First-principles data

clean anatase-TiO2(101), reaction Zr(NMe2)4 → Zr(NMe2)3* + NMe2* (dissociative adsorption), A_cell = 1.16 nm²
functional: r²SCAN+rVV10
remark: crowded by its periodic images; the saddle covers only a later part of the step
transition-state shift in the cell's outward dipole with respect to the surface before the reaction step: 0.80 e Å

clean AlN(11-20), reaction CBr4(g) → CBr3* + Br* (dissociative adsorption; CBr3 goes to the N atom and Br to the Al atom) at two bonded surface atoms (bare Al and bare N), 1.07 nm² cell
functional: r²SCAN+rVV10
post-step minus pre-step surface dipole moment per cell (outward positive, any released gas excluded): -0.05 e Å

β-Si3N4(0001) with 6.0 × 10¹⁴ NH2/cm² and 6.0 × 10¹⁴ NH/cm², etch step (*N)2SiF2 + PF5(g) → (*N)SiF3 + *N(PF4) (PF5 breaking the Si-N back bond; once the site has reacted with 1 HF; the site also has a dative bond to *NH2), A_cell = 1.50 nm²
functional: r²SCAN+rVV10
post-reaction outward dipole of the simulation cell minus that of the pre-reaction surface (any gas-phase product excluded): -0.44 e Å

amorphous Si2N2O surface with 1.7 NH2/nm², 3.4 OH/nm² and 3.4 NH/nm², etch step (*O)2Si(OH)2 + H2O(g) → (*O)Si(OH)3 + *OH (H2O breaking the Si-O back bond, with a neighbouring group of the surface as the proton's relay; once the site has reacted with 1 H2O), at the Si atom initially coordinated to four O atoms at 1.60, 1.63, 1.63 and 1.63 Å, breaking the 1.63 Å bond, 1.18 nm² supercell
functional: r²SCAN+rVV10
remark: its edge-sharing tetrahedra may be unusually reactive; one patch of a glass that a learned potential made; one site of one small amorphous model; the surface is metastable, as it has a lower form
change in the slab's outward dipole per simulation cell from the unreacted surface to the products before desorption: 0.01 e Å

Si(110), with one H on each top Si atom, etch step H2O2(g) → H2O (near the surface, with no covalent bond to it) + O (on the site's own Si and its neighbour Si), with the surface's Si-Si (the named bond) parted (the first reaction of H2O2 near the Si-Si chain bond of (*Si)(*SiH)2Si(OH)), 1.25 nm² cell
functional: r²SCAN+rVV10
remark: a structure isn't fully relaxed
difference in outward supercell dipole between the transition state and the starting surface (TS minus surface): -0.30 e Å
Hirshfeld partial charge on the reacting silicon in the transition state: 0.21 e

H-terminated Ge(100)-(2×1) (one H per dimer atom), etch step (*Ge)2(*GeH)Ge• + CH3Cl(g) → (*Ge)2(*GeH)GeCl + CH3(g) (the dangling bond taking Cl from CH3Cl), A_cell = 1.28 nm²
functional: r²SCAN+rVV10
difference in outward supercell dipole between the transition state and the starting surface (TS minus surface): 0.14 e Å
Hirshfeld partial charge on the reacting germanium in the transition state: 0.07 e
Hirshfeld partial charge on the reacting carbon in the transition state: -0.09 e
Hirshfeld partial charge on the reacting chlorine in the transition state: -0.10 e
post-reaction outward dipole of the simulation cell minus that of the pre-reaction surface (any gas-phase product excluded): -0.20 e Å

amorphous SiO2 with 4.1 F per nm², etch step (*O)3SiF + HF(g) + NH3(g) → (*O)2SiF2 + *OH + NH3(g) (HF breaking the Si-O back bond, with NH3 as the proton's relay), at the Si that starts bonded to F at 1.56, O at 1.61, O at 1.62 and O at 1.64 Å, whose 1.64 Å bond breaks, 1.45 nm² cell
functional: r²SCAN+rVV10
remark: one patch of a glass that a learned potential made; one site of one small amorphous model; the surface is metastable, as it has a lower form
post-reaction outward dipole of the simulation cell minus that of the pre-reaction surface (any gas-phase product excluded): 0.00 e Å